Computed values

- Co₅Ni₇ (space group Cmmm): HSE06 cell volume per atom 11.3 Å³/atom
- SnPb₇Se₄Te₄ (space group Pm), -2.4% biaxial strain parallel to (010): r2SCAN+rVV10 cell volume per atom 30.4 Å³/atom
- Al₂InGa₅As₇Sb (space group Pm), uniaxially strained by +0.5% along [001]: MACE-MPA-0 (machine-learned potential) cell volume per atom 25.1 Å³/atom
- Zr2TeSe (space group P-6m2): r²SCAN cell volume per atom 22.0 Å³/atom
- CaAu₂GeS₂Se₂ (space group P2₁2₁2): HSE06 cell volume per atom 25.8 Å³/atom
- USn (space group R3̄m), uniaxially strained by +1.6% along [0001]: MACE-MPA-0 (machine-learned potential) cell volume per atom 24.1 Å³/atom
- Hf₃ZrNi₄Ga₂Sb₂ (space group C2), uniaxially strained by +1.2% along [001]: SevenNet-0 (machine-learned potential) cell volume per atom 18.2 Å³/atom
- Na₂CaGe (space group Fm3̄m): GGA-PBEsol cell volume per atom 23.7 Å³/atom